1. Sc4ZrN4 (I4/m, #87): DFT-PBEsol B0 179 GPa
2. CdY2Ag (P4/mmm), +1.2% biaxial strain in the (001) plane: mBEEF electronic DOS in a window of about ±0.2 eV centered on the Fermi energy 0.688 states/eV per atom, mean carrier speed at the Fermi energy 4.167 10⁵ m/s, energy difference ΔE with respect to the unstrained lattice 1.781 meV atom⁻¹, average in-plane stress (tensile positive) 1.138 GPa
3. HfPd5 (Cmmm, #65): DFT-HSE06 E_f -0.78 eV/atom
4. InAl3AsSb3 (Amm2, #38): PBEsol+SOC lowest q = 0 optical phonon frequency ν_opt (minus sign if imaginary) 42.74 1/cm